{"formula": "monoclinic Ag2Mg3Sr2", "sg": "C2/m, #12", "xc": "r²SCAN", "field gradient Vzz (Sr) [×10²¹ V/m²]": -3.26, "field gradient's asymmetry (Sr)": 0.88, "quadrupole coupling size (Sr) [MHz]": 24.0, "highest NQR line (Sr) [MHz]": 3.74, "field gradient Vzz (Ag) [×10²¹ V/m²]": 7.11, "field gradient's asymmetry (Ag)": 0.47}
{"formula": "BaMg11", "sg": "I41/amd", "xc": "r²SCAN", "formation energy [eV/atom]": -0.1}